First-principles data

a-SiO2 (4.1 OH/nm²), reaction Mo(cht)(CO)3 → Mo(cht)(CO)2* + CO (Mo(cht)(CO)3 = tricarbonyl(cycloheptatriene)molybdenum) at a full inhibitor layer of trimethoxy(propyl)silane (bound by Si(nPr)(OMe)3 + H* → SiC5H13O2* + CH4O; 2.8 per nm²), supercell area of 1.45 nm² by rev-vdW-DF2//r²SCAN+rVV10 (remark: not checked against measurements; a structure isn't fully relaxed; from a constrained structure, not a true saddle; one patch of a glass that a learned potential made; the slab has a lower form) => transition-state energy (relative to the separated reactants) 4.54 eV, activation barrier (from the adsorbed state) 5.09 eV, shift of the transition-state energy by the inhibitor (inhibited less uninhibited surface, each at its best site) 3.71 eV